Crystal	Space group	System	Method	Remark	Result
amorphous Ta2O5 surface with an OH density of 4.7 nm⁻²	-	etch step *Ta + *OH + HCl(g) → *Ta-Cl + H2O(g) (HCl turning OH into H2O), 1.27 nm² cell	r²SCAN+rVV10	not checked against measurements; a better way to the gas may need less; one patch of a glass that a learned potential made; the surface is metastable, as it has a lower form	desorption energy of the gaseous product 1.34 eV
the aqueous oxidation of the Si-H bond of SiH(SiH3)F-H (a cluster model of silicon) by H2O2	-	3 further explicit waters, etchant at 1 mol/L, multistep oxidation	PBE0-D3(BJ)/SMD//B3LYP-D4	this method missed its lab check	Gibbs energy barrier at 25 °C (largest rise from the reactants or any minimum reached first) 90.4 kJ/mol; log10 of the Eyring rate per bond in s⁻¹ (25 °C, 1 mol/L of etchant) -3.0
hydroxylated (0001) surface of hexagonal La2O3 with 10.0 OH groups per nm²	-	N atom (in C4H13N2OTi; bonded to 2 C and Ti; one of 2 alike) of the adsorbed product of the step O-Ti(NMe2)3* + H2O → O-Ti(NMe2)2(OH)* + HNMe2 (earlier: Ti(NMe2)4 binds at O-H and loses NMe2 as HNMe2), coverage 0.83 per nm²	r²SCAN ΔSCF on r²SCAN+rVV10 geometries	not checked against measurements; one of several forms of this termination; the surface is metastable, as it has a lower form; the product may have lower forms	initial-state part of the N 1s shift (relative to N bonded to 2 C and Ti in gaseous Ti(NMe2)4) -0.80 eV
anatase TiO2 co-doped with 1 La on Ti and 1 Cl on O sites per 16 formula units	-	lowest arrangement found, stress-free, space group P1, the ideal anatase cell's axes a ≤ b	PBEsol on r²SCAN+rVV10 geometries	not checked against measurements	mean Born effective charge of O along a -3.08 e; mean Born effective charge of O along b -2.84 e; mean Born effective charge of O along c -2.62 e; mean Born effective charge of Cl along a -0.51 e; mean Born effective charge of Cl along b -1.86 e; mean Born effective charge of Cl along c -1.66 e
HCl-induced splitting of WO2(OH)-OWO2OH (WO3 model cluster) at its W–O bond under aqueous conditions	-	3 further explicit waters, etchant at 1 mol/L, its parts already together, a path on which the metal first binds the new group	LC-ωPBE-D3(BJ)/SMD//B3LYP-D4	this method missed its lab check; includes the metal's uptake of water; the metal may hold too few waters; forms with a further bridge, which can be much lower, were left out	Gibbs energy of the reactant complex relative to the separated reactants (25 °C) -33.3 kJ/mol; Gibbs energy of the intermediate relative to the separated reactants (with the bond whole and a new group other than water on the metal, 25 °C) -53.1 kJ/mol; Gibbs energy of the second transition state relative to the separated reactants (W-O breaks, 25 °C) -7.4 kJ/mol; Gibbs energy of the product complex relative to the separated reactants (25 °C) -21.7 kJ/mol
monoclinic HfO2	No. 14	Sc_Hf–Zr_Hf, charge +1, spin 1, about C1 symmetry	HSE06	-	net spin on all the Hf atoms -0.05 electrons; net spin on all the O atoms 2.07 electrons; net spin on all the Sc atoms -0.01 electrons; net spin on all the Zr atoms 0.00 electrons
loss of one Cl atom from adsorbed RuCl2(CO)2 to the Al/Ru-terminated RuAl(110) surface, leaving RuCl(CO)2* and Cl*	-	-	RPBE//rev-vdW-DF2	-	activation barrier from the adsorbed reactant 0.16 eV
α-cristobalite SiO2(101) with 4.9 single silanols per nm²	-	reaction O-V(NMe2)3* → O-V(NMe2)(NMeCH2)* + HNMe2 (hydrogen transfer between ligands; following O-H* + V(NMe2)4 → O-V(NMe2)3* + HNMe2; the grafted V is bonded to one O of the surface), 1.63 nm² cell	r²SCAN+rVV10	the reference surface isn't in its lowest form	H-N distance at the transition state (a bond that the reaction forms) 1.33 Å; V-C distance at the transition state (a bond that the reaction forms) 2.19 Å; C-H distance at the transition state (a bond that the reaction breaks) 1.44 Å; V-N distance at the transition state (a bond that the reaction breaks) 2.01 Å; lower bound on the transition state's imaginary frequency 1430 cm-1
V2AlC	P63/mmc	Cd on V's site	RPBE on r²SCAN geometries	not checked against measurements	solution energy (against bulk Cd and bulk V) 3.91 eV
amorphous InGaO_x (In/Ga = 1/5)	-	O atom (bonded to 1 In and 2 Ga; 2.91 Å from the defect) at an O vacancy (charge +2; the missing O was bonded to 3 Ga; nearest metals Ga at 2.2 Å, Ga at 2.3 Å, Ga at 2.3 Å, Ga at 3.4 Å and In at 3.4 Å)	LAK on r²SCAN geometries	such values missed their lab check; a learned potential made the glass	quadrupole coupling C_Q of ¹⁷O 5.50 MHz
Mo substituting for Al at the Σ3 (111)[1-10] symmetric tilt grain boundary in CsCl-type IrAl	-	one solute atom per 0.62 nm²	RPBE	not checked against measurements	segregation energy from a substitutional site in bulk IrAl (negative if bound) (most stable site) -2.19 eV
ordered Hf0.5Zr0.5O2	No. 7	N_O–N_O, polar orthorhombic phase, Hf and Zr in alternate (001) planes, charge +3, spin 1/2, on the O site with 2 Hf and 1 Zr at a mean 2.11 Å and the O site with 2 Hf and 2 Zr at a mean 2.19 Å, about C1 symmetry, nucleus: N with 1 N at 1.17 Å, 1 Hf at 2.21 Å and 1 Zr at 2.26 Å, part of the defect, 1.17 Å from the atom with the most spin	DD-PBE0 on HSE06 geometries	-	isotropic ¹⁴N hyperfine coupling a -0.81 MHz; axial ¹⁴N hyperfine coupling b (A∥ = a + 2b) 18.5 MHz; quadrupole coupling eQVzz/h of ¹⁴N 4.58 MHz; net spin on the atom (in its Voronoi cell) 0.311 electrons